Simulation summary

* non-crystalline In–Ga–Zn oxide with [In]:[Ga]:[Zn] = 1:3:2, O atom (neighbours Ga at 1.84 Å (which has 4 O), Ga at 1.86 Å (4 O), In at 2.24 Å (5 O); 2.74 Å from the defect) at an O vacancy holding one H (charge +1; as H on metal; the missing O was bonded to 2 In and 1 Ga; nearest metals In at 1.9 Å, In at 2.1 Å, Ga at 2.8 Å, Zn at 3.3 Å and Ga at 3.4 Å): HSE06 ΔSCF on r2SCAN geometries (remark: not checked against measurements; a learned potential made the glass; without the cell's charged background, about 0.2 eV higher per unit of positive charge) EB(O 1s) − ⟨EB(O 1s, defect-free film)⟩ 0.44 eV
* non-crystalline In–Ga–Zn oxide with [In]:[Ga]:[Zn] = 1:4:1, O atom (neighbours Ga at 1.87 Å (which has 4 O), Ga at 1.87 Å (4 O), Ga at 1.88 Å (5 O); 3.82 Å from the defect) at an O vacancy holding one H (charge +1; as H on metal; the missing O was bonded to 1 In and 2 Ga; nearest metals Ga at 2.0 Å, In at 2.1 Å, Ga at 2.2 Å, Ga at 3.1 Å and In at 3.6 Å): r2SCAN ΔSCF (remark: not checked against measurements; a learned potential made the glass; without the cell's charged background, about 0.2 eV higher per unit of positive charge) EB(O 1s) − ⟨EB(O 1s, defect-free film)⟩ 0.47 eV
* amorphous In3GaZn2O8 capped with amorphous HfO2, O atom (bonded to 1 Ga at 1.87 Å and 2 In at 2.07 to 2.22 Å; 3.4 Å from the defect's centre; 3.1 Å into the amorphous In3GaZn2O8 from the interface) at an O vacancy with added 2 H (charge +2; 1.3 Å into the amorphous In3GaZn2O8 from the interface) in a stack: r2SCAN ΔSCF on HSE06 geometries (remark: atoms' shifts narrowly missed their lab check; one small model of the interface) core-level shift (CLS) of O 1s from its mean binding energy inside the pristine (defect-free) amorphous In3GaZn2O8 0.22 eV
* a-InZnO (In:Zn = 2:1), O atom (neighbours Zn at 1.99 Å (which has 4 O), In at 2.09 Å (4 O), In at 2.18 Å (5 O), In at 2.30 Å (5 O); 2.65 Å from the defect) at an O vacancy holding one H (charge +1; as H on metal; the missing O was bonded to 4 In; nearest metals In at 1.9 Å, In at 2.4 Å, In at 2.4 Å, In at 2.8 Å and Zn at 3.5 Å): r2SCAN ΔSCF (remark: not checked against measurements; a learned potential made the glass; without the cell's charged background, about 0.2 eV higher per unit of positive charge) EB(O 1s) − ⟨EB(O 1s, defect-free film)⟩ 0.19 eV